Simulation summary

| Compound | Space group | Case | Method | Remark | Result |
|---|---|---|---|---|---|
| 4H-SiC | P63mc | interstitial Pt, net spin 1 μB at charge -1 and 0 μB at charge -2 | r2SCAN + one-dimensional multiphonon theory with HSE06 coupling | such values missed their lab check badly, and real capture can be far faster | direct multiphonon capture cross-section at 300 K (electron capture at charge -1) 1.8e-18 cm² |
| amorphous InGaZnO4 of low density (4.75 g/cm³) | - | Ga atom (with a share of the trapped electrons; neighbours O at 1.86, 1.87 and 2.00 Å; nearest metal In at 2.77 Å; 1.63 Å from the defect) at an O vacancy (charge 0; the missing O was bonded to 1 In and 1 Ga; nearest metals In at 1.6 Å, Ga at 1.6 Å, In at 3.2 Å, Zn at 3.6 Å and Ga at 3.8 Å) | r2SCAN ΔSCF | not checked against measurements; a learned potential made the glass | core-level Ga 2p binding-energy shift (relative to its element's mean in the defect-free film) -0.09 eV |
| gas-phase reaction Si(CH3)3(OH) → Si(CH3)2(O) + CH4 | - | - | rev-vdW-DF2//PBE0-D3(BJ) | not checked against measurements | reaction enthalpy at 298 K 140.6 kJ/mol |
| Al(CH₃) adsorbed on Ni(111) | - | 0.85 nm² cell | rev-vdW-DF2 | - | work function (9.4 per nm²) 4.29 eV; mean Bader charge per adsorbate (9.4 per nm²) 1.12 e; work function (10.6 per nm²) 4.38 eV; mean Bader charge per adsorbate (10.6 per nm²) 1.07 e |
| SiH2(NMe2)2 adsorbed on bare monoclinic HfO2(-111) | - | coverage 0.76 per nm², intact | rev-vdW-DF2//r2SCAN+rVV10 | not checked against measurements | adsorption energy (negative if bound) -1.90 eV |
| Al(CH3)3 adsorbed on the bare Ru(0001) surface | - | coverage 0.99 per nm², intact | RPA@PBEsol//r2SCAN+rVV10 | not checked against measurements; counts from the monomer, though the vapour can be largely dimers; at best metastable, as a reacted form is lower in r2SCAN+rVV10 | adsorption energy (negative if bound) -1.56 eV |
| NiAl₃ | #62 | Cl on the Al site, the 4c Al site | RPBE + defect scattering theory | not checked against measurements | residual resistivity in the dilute limit (averaged over directions) 36.0 μΩ cm per at.% |
| a 4-atom W cluster on monolayer MoSe2 | - | unreacted with the surface | r2SCAN+rVV10 in VASP | this method missed its lab check; rests on an intact structure that is metastable against reacting with the surface | energy of the heaped or upright form less the flat-lying form -0.98 eV |
| hydroxylated α-Al₂O₃(0001) surface with 15.3 bridging OH groups per nm² | - | O atom (bonded to C and Hf) of intact adsorbed Hf(OMe)4, coverage 0.73 per nm² | HSE06 ΔSCF on r2SCAN+rVV10 geometries | not checked against measurements | core-level O 1s binding-energy shift (relative to O bonded to C and Hf in gaseous Hf(OMe)4) -2.45 eV |
| gas-phase dissociation AlMe2(OtBu)⁻ → AlMe(OtBu) + CH3⁻ | - | - | ωB97M-V//ωB97X-D3(BJ) | not checked against measurements; the ion is at best metastable | dissociation energy at 0 K 3.36 eV |
| Al₀.₆₇Sc₀.₃₃N (wurtzite), La content 16.7% of cation sites | - | (0001) film at 0% biaxial strain, one quasi-random Al24Sc16La8N48 cell | r2SCAN+rVV10 | - | mean Bader charge of Al 2.48 e; mean Bader charge of Sc 1.87 e; mean Bader charge of La 1.81 e; mean Bader charge of N -2.16 e |
| gas-phase dissociative ionization e⁻ + ScHEt2 → ScEt2⁺ (rearranged) + H + 2 e⁻ | - | - | PBE0-D3(BJ)//ωB97X-D3(BJ) | not checked against measurements | thermochemical threshold energy at 0 K 8.35 eV |
| C | #227 | interstitial B, charge -1, no free-carrier scattering | PBEsol (partly with r2SCAN force constants) + T-matrix and Boltzmann transport | the same calculation in r2SCAN missed its lab check on dopants that give free carriers; from a small supercell, whose images affect the defect strongly | lattice thermal conductivity at 300 K (1e17 defects/cm³) 2300 W/(m K); lattice thermal conductivity at 300 K (1e18 defects/cm³) 2210 W/(m K); lattice thermal conductivity at 300 K (1e19 defects/cm³) 1670 W/(m K); lattice thermal conductivity at 300 K (1e20 defects/cm³) 800 W/(m K); lattice thermal conductivity at 300 K (1e21 defects/cm³) 321 W/(m K) |
| AlRu | #221 | step running parallel to [011] on Al-terminated (100) terraces, unreconstructed, one layer high, from the vicinal (3 -1 1) surface with terraces 6.3 Å wide, second lowest-energy edge termination in PBEsol at midway chemical potentials, whose least coordinated atom is Al with 4 neighbours, with 1 more Al atom per period than the crystal and its terraces would have | RPBE on rescaled PBEsol geometries | such dipoles came out smaller than the few measured ones | step dipole moment per period (positive if it lowers the work function) -0.605 D |
| gas-phase reaction RhCp(CO)2 + NH3 → Rh(NH2)(CO)2 + CpH | - | - | PBE0-D3(BJ) | not checked against measurements | reaction enthalpy at 298 K 180.7 kJ/mol; reaction entropy at 298 K and 1 bar 31 J/(mol K) |
| isolated neutral Cr–As diatomic system | - | lowest electronic state found, head-on collision, by centre-of-mass energy | scalar-relativistic ωB97M-V | not checked against measurements | distance of closest approach (at 1000 eV) 0.541 Å; distance of closest approach (at 3000 eV) 0.3811 Å |
| amorphous In-Ga-Zn oxide (In:Ga:Zn = 2:1:1) | - | O atom (bonded to 1 In, 2 Ga and 1 Zn at 1.94 to 2.39 Å), defect-free, quenched sample 4 | r²SCAN | such values missed their lab check; a learned potential made the glass | quadrupole coupling C_Q of ¹⁷O -1.44 MHz; field-gradient asymmetry η 0.50 |
| one ruthenium atom on free-standing monolayer 1H-WSe₂ with oxygen in place of one selenium of the upper face | - | at the transition state for passing through | r2SCAN+rVV10 | - | deformation energy of the sheet 6.02 eV |
| gas-phase reaction SbH₂I⁻ → SbH₂⁻ + I | - | - | ωB97M-V//ωB97X-D3(BJ) | not checked against measurements | dissociation energy at 0 K 2.04 eV |
| AlN (wurtzite), Ca content 12.5% and Si content 12.5% of cation sites | - | stress-free, one quasi-random Al36Ca6Si6N48 cell, single domain | LDA | not checked against measurements | elastic constant C11 324 GPa; elastic constant C12 139 GPa; elastic constant C13 113 GPa; elastic constant C33 307 GPa; elastic constant C44 94 GPa |
| amorphous Ga2O3 | - | - | HISS | a learned potential made the glass; larger cells give narrower gaps | computed gap with tail states 4.62 eV |
| decomposition of adsorbed C₆H₆ to an adsorbed CCHCHCHCHCH ring and an adsorbed hydrogen atom on W(110) | - | - | optB88-vdW//rev-vdW-DF2 | the same calculation in rev-vdW-DF2 missed its lab check | activation barrier from the adsorbed reactant 0.87 eV; energy of the transition state relative to the gas-phase reactant -1.42 eV |
| N_O in amorphous In-Ga-Zn-O (In:Ga:Zn = 1:1:2) | - | at an O site originally bonded to Zn at 1.97 Å, Zn at 2.07 Å, In at 2.13 Å, In at 2.29 Å | HSE06 (relaxed in HSE06) | a learned potential made the glass; not checked against measurements, and a related check on crystals missed; the RPA puts such levels lower in energy; one site in one model | transition level below conduction band (+1/-1) 1.09 eV |
| WSi₂ | #139 | C11b structure, under a constant hydrostatic pressure of 4 GPa, in tension along [001], other stresses relaxed, stress and strain counted from the hydrostatic state | r²SCAN | - | transverse strain (along [100], at 1% tensile strain) -0.2 %; transverse strain (along [100], at 2.5% tensile strain) -0.4 %; transverse strain (along [100], at 5% tensile strain) -0.9 %; transverse strain (along [100], at 7.5% tensile strain) -1.3 % |
| the reaction MoOCl4* → MoCl4* + O* on Mo(321) precovered with 10.8 O per nm² | - | 1.11 nm² cell | rev-vdW-DF2 | this method missed its lab check on clean surfaces' barriers; the layer rearranges into a higher form than its reference, and a lower one may exist; it may split as it lands; the barrier may be far too high, as the top wasn't joined to the reactant; no saddle, as the path falls straight to the products | energy of the proposed path's top above the adsorbed reactant 0.58 eV |
| isolated neutral Rb–Te diatomic system | - | lowest electronic state found, relative to the separate atoms | scalar-relativistic r2SCAN | not checked against measurements | interaction energy (0.7 Å apart) 975.6 eV; interaction energy (0.8 Å apart) 592.9 eV; interaction energy (0.9 Å apart) 372.8 eV; interaction energy (1 Å apart) 244.8 eV; interaction energy (1.1 Å apart) 166.3 eV; interaction energy (1.2 Å apart) 115.1 eV |
| gas-phase reaction HF + cyclo[OSiH2OSiH2OSiH2] → HOSiH2OSiH2OSiH2F | - | second reactant: a molecular model of a siloxane ring of three Si; surface modeled: silica | ωB97X-D3(BJ) | - | Hirshfeld charge on the Si at the reaction site in the product 0.51 e |
| gaseous Ir(OAc) | - | name: (acetato)iridium | ωB97M-V//ωB97X-D3(BJ) | a ground state's spin is unsure; not a one-electron transition, so may not be a spectrum's first strong band | Ir 5d share of the orbital emptied by vertical ionization 58 %; O 2p share of the orbital emptied by vertical ionization 25 %; Ir 6s share of the orbital emptied by vertical ionization 12 %; share of the orbital emptied by vertical ionization that lies outside the free atoms' occupied shells 4 %; root-mean-square radius of the orbital emptied by vertical ionization 1.6 Å |
| non-crystalline In-Zn oxide of metal composition In:Zn = 1:2 | - | O atom (bonded to 3 In and 1 Zn; 3.79 Å from the defect) at an O vacancy (charge 0; the missing O was bonded to 3 In and 1 Zn; nearest metals In at 1.2 Å, Zn at 2.1 Å, In at 2.3 Å, In at 3.1 Å and In at 3.2 Å) | HSE06 on r2SCAN geometries | such values missed their lab check; a learned potential made the glass; the structure isn't a minimum in HSE06 | quadrupole coupling C_Q of ¹⁷O 5.22 MHz |
| the gas-phase ion-pair formation e⁻ + SnH3(SMe) → SnH3⁺ + SMe⁻ + e⁻ | - | - | r2SCAN-D4//ωB97X-D3(BJ) | not checked against measurements | thermochemical threshold energy at 0 K 8.81 eV |
| the Σ99 (771)[1-10] symmetric tilt grain boundary in fcc Al | - | - | r²SCAN | - | radius of the largest interstitial hole, to the nearest nucleus 2.23 Å |
| a-InGaZnO (In:Ga:Zn = 1:3:6) | - | O atom (bonded to 1 Ga and 3 Zn at 1.87 to 2.08 Å), defect-free, quenched sample 2 | LAK on r2SCAN geometries | such values missed their lab check; a learned potential made the glass | quadrupole coupling C_Q of ¹⁷O 1.92 MHz |